formula & symmetry & method & result \\
\hline
SrCaMg2Bi4 & I4mm & r2SCAN+rVV10 & λ$_{dip}$ (reflectance) 700 nm; minimum reflectance of the dip 24 % \\
P$_{2}$SbSc$_{6}$Se$_{3}$ & C2/m & r²SCAN & real dielectric function ε$_{1}$(633 nm) 5.1; imaginary part of the dielectric function at 633 nm 7.0 \\